Computed values

When Cr on La's site in hexagonal La2O3 in P-3m1 is calculated with HSE (remark: less sure for a partly filled d or f shell; r2SCAN misplaces the host's 4f levels; a charge may not be stable; the host's gap may be too narrow; this method missed its lab check), the (+1/0) charge transition level above the VBM is 2.84 eV, the (+1/0) charge transition level below the CBM is 2.43 eV, the (0/-1) charge transition level above the VBM is 2.94 eV and the (0/-1) charge transition level below the CBM is 2.34 eV. When substitutional Ga on the Se site in freestanding GaSe monolayer is calculated with rev-vdW-DF2 (remark: such values missed their lab check), the (+2/+1) charge transition level above the VBM is -0.54 eV, the (+2/+1) charge transition level below the CBM is 2.41 eV, the vacuum-referenced (+2/+1) charge transition level is -6.56 eV, the (+1/0) charge transition level above the VBM is 0.28 eV, the (+1/0) charge transition level below the CBM is 1.59 eV and the vacuum-referenced (+1/0) charge transition level is -5.74 eV. When Cl at an interstitial site in c-silicon (most stable configuration of each charge state) is calculated with DD-r2SCAN, the (+1/0) charge transition level above the VBM is 0.98 eV, the pressure dependence of the (+1/0) level above EV, d(ET − EV)/dP is -14 meV/GPa and the shift per unit pressure of the (+1/0) trap depth measured from the conduction band edge, EC − ET is -3 meV/GPa. When F on C's site in 4H-SiC in P63mc (on the 2b site with 4 Si neighbours at a mean 1.88 Å) is calculated with r2SCAN with HSE06 band edges (remark: a charge may not be stable; the host's gap may be too narrow), the (+2/+1) charge transition level above the VBM is 1.32 eV, the (+2/+1) charge transition level below the CBM is 1.82 eV, the (0/-1) charge transition level above the VBM is 3.06 eV and the (0/-1) charge transition level below the CBM is 0.08 eV. We ran HSE06 + a hydrogenic model with r2SCAN's band mass on Ag at an interstitial site in cubic indium(III) oxide (remark: a lower state may be missing; less sure for a partly filled d or f shell; the host's gap may be too narrow; this method missed its lab check) and found that its (+1/0) charge transition level above the VBM is 2.58 eV and its (+1/0) charge transition level below the CBM is 0.03 eV. When B at an interstitial site in triclinic ordered Hf0.5Zr0.5O2 in P-1 (ordered alloy) is calculated with r2SCAN with HSE06 band edges (remark: a lower state may be missing; the host's gap may be too narrow), the (+3/+1) charge transition level above the VBM is 3.76 eV and the (+3/+1) charge transition level below the CBM is 1.62 eV. When Ti at an interstitial site in o-hafnia in Pca21 is calculated with r2SCAN with HSE06 band edges (remark: a lower state may be missing; less sure for a partly filled d or f shell; the host's gap may be too narrow), the (+3/+2) charge transition level above the VBM is 3.29 eV, the (+3/+2) charge transition level below the CBM is 2.80 eV, the (0/-2) charge transition level above the VBM is 5.38 eV and the (0/-2) charge transition level below the CBM is 0.70 eV. We ran dielectric-dependent range-separated hybrid r2SCAN on Ni on Mo's site in free-standing monolayer 2H-MoTe2 (remark: such values missed their lab check) and found that its (0/-1) charge transition level above the VBM is 1.12 eV, its (0/-1) charge transition level below the CBM is 0.78 eV and its vacuum-referenced (0/-1) charge transition level is -4.28 eV. When a P-on-Ge substitution in zinc-blende Ge0.5Si0.5 is calculated with DD-RSH-CAM (remark: not converged with the cell's size; a less sure level; may be too deep; this method missed its lab check), the (+1/0) charge transition level above the VBM is 0.98 eV and the (+1/0) charge transition level below the CBM is 0.03 eV. When O-site N in amorphous In-Zn mixed oxide ([In]:[Zn] = 2:1) (mean over 3 sites with 3 In around the replaced O) is calculated with HSE (remark: a learned potential made the glass; not checked against measurements, and a related check on crystals missed), the (+1/-1) charge transition level above the VBM is 1.57 eV. We ran DD-RSH-CAM on an Ir-on-Si substitution in β-silicon nitride (remark: spin-orbit coupling matters here, and is left out; less sure for a partly filled d or f shell) and found that its (-2/-4) charge transition level above the VBM is 4.95 eV and its (-2/-4) charge transition level below the CBM is 1.93 eV. We ran r²SCAN on a-InGaZnO4:O_i (peroxo site, q = 0 geometry: d(O–Ga) = 1.91 Å, d(O–In) = 2.63 Å, d(O′–In) = 2.17 and 2.24 Å) (remark: a learned potential made the glass; not checked against measurements, and a related check on crystals missed; one site in one model; includes a lasting rearrangement of the glass) and found that its (0/-2) charge transition level above the VBM is 0.49 eV.